We ran PBEsol+DMFT on AlPd<sub>3</sub>Ni<sub>4</sub> [Fmmm, #69] and found that its largest screened d-shell local moment in the paramagnetic phase is 0.364 μB, its largest unscreened (instantaneous) d-shell local moment is 1.029 μB and its quasiparticle mass renormalization is 2.347. When a neutral missing In atom (site 1 of 2) in AlIn<sub>3</sub>Cu<sub>4</sub>O<sub>8</sub> [C2/m, #12] (32 atoms/cell) is calculated with PBEsol+DMFT, the largest screened d-shell local moment in the paramagnetic phase is 0.006 μB and the largest unscreened (instantaneous) d-shell local moment is 0.322 μB. We ran PBEsol+DMFT on N substituting for O (next to 2 Ir and 1 Ni) in NiIrO<sub>4</sub> [I4<sub>1</sub>md, #109] (1 in every 16 substituted) and found that its largest screened d-shell local moment in the paramagnetic phase is 0.758 μB and its largest unscreened (instantaneous) d-shell local moment is 1.389 μB. We ran PBEsol+DMFT on Rh substituting for Sn in Sn<sub>2</sub>Fe [I4/mcm, #140] (1 in every 16 substituted) (remark: not the ground state) and found that its largest screened d-shell local moment in the paramagnetic phase is 1.267 μB and its largest unscreened (instantaneous) d-shell local moment is 2.038 μB. We ran PBEsol+DMFT on hexagonal C40 TiSi<sub>2</sub> and found that its largest screened d-shell local moment in the paramagnetic phase is 0.068 μB, its largest unscreened (instantaneous) d-shell local moment is 1.636 μB and its quasiparticle mass renormalization is 1.096. When Li substituting for Ni (site 3 of 5) in Ni<sub>5</sub>Pd<sub>2</sub>Co [R3m, #160] (20% Li doping) is calculated with PBEsol+DMFT, the largest screened d-shell local moment in the paramagnetic phase is 1.514 μB and the largest unscreened (instantaneous) d-shell local moment is 1.854 μB. We ran PBEsol+DMFT on Mn<sub>6</sub>CaAs<sub>4</sub> [P-6m2, #187] (remark: not the ground state) and found that its largest screened d-shell local moment in the paramagnetic phase is 3.374 μB and its largest unscreened (instantaneous) d-shell local moment is 3.568 μB. We ran PBEsol+DMFT on Heusler Co2MnGa [Fm-3m] and found that its largest screened d-shell local moment in the paramagnetic phase is 3.294 μB and its largest unscreened (instantaneous) d-shell local moment is 3.505 μB. When a slab cut parallel to the (001) plane of AlCu<sub>3</sub>Ag<sub>2</sub> (thickness ≈ 13 Å, indices referred to the ordered cell, Co substituted for the outermost Ag) is calculated with PBEsol+DMFT, the largest screened d-shell local moment in the paramagnetic phase is 1.364 μB, the largest unscreened (instantaneous) d-shell local moment is 1.746 μB and the quasiparticle mass renormalization is 3.820. When NiAgCu4 [P-3m1] is calculated with PBEsol+DMFT, the largest screened d-shell local moment in the paramagnetic phase is 0.250 μB, the largest unscreened (instantaneous) d-shell local moment is 1.011 μB and the quasiparticle mass renormalization is 1.608. We ran PBEsol+DMFT on a neutral vanadium-on-Ti antisite in VTiHf<sub>3</sub>N<sub>5</sub> [R3m, #160] (40 atoms/cell) and found that its largest screened d-shell local moment in the paramagnetic phase is 1.868 μB and its largest unscreened (instantaneous) d-shell local moment is 2.376 μB. We ran PBEsol+DMFT on Sr3Nb4O12 [Im-3] and found that its largest screened d-shell local moment in the paramagnetic phase is 0.117 μB and its largest unscreened (instantaneous) d-shell local moment is 1.419 μB.